DFT results

r²SCAN+rVV10 run on SnSb2F8 [C2/m] finished: energy offset between the first and second valence bands = 0.29 eV
r2SCAN meta-GGA run on Rb₃BiPu₂O₉ [P3m1, trigonal] finished: E_form = -2.28 eV atom⁻¹
r²SCAN+rVV10 shifted to the HSE06 gap run on Ba2PbB2S6 [C2/m] finished: calculated energy difference ΔE (absorption onset minus band gap) = 1.01 eV, photon energy at which the direct absorption coefficient reaches 10 μm⁻¹ = 3.27 eV, direct absorption coefficient at 589 nm = 0.00 per μm, theoretical maximum power conversion efficiency of a 0.5 μm thick solar cell from direct absorption = 3.1 %
r2SCAN meta-GGA run on Mg₂Sn₃O₈ [C2/m, monoclinic] finished: B/G = 2.32, longitudinal elastic wave velocity (v_l) = 6.07 km/s, transverse wave speed c_T = 3.18 km/s, v_m = 3.55 km/s, Debye temperature T_D = 457 K, theoretical minimum κ_L = 1.3 W/mK
r2SCAN meta-GGA run on WFeRuIr [Pmmm, orthorhombic] finished: shortest Fe–Ir bond length = 2.65 Å, shortest W–Ru bond length = 2.65 Å
r2SCAN meta-GGA run on CaNiPt₂ [R3̄m, rhombohedral] finished: net spin moment = 0.05 μ_B/atom
r2SCAN meta-GGA run on Sc₄RuZn₃ [P4/mmm, tetragonal] finished: CIE L* = 73, CIE a* = 3, CIE b* = 0.00, CIELAB chroma = 3
r2SCAN meta-GGA run on ErCo3B2 [P6/mmm] finished: optical dielectric constant (real part, 633 nm) = -1.2, ε″(633 nm) = 20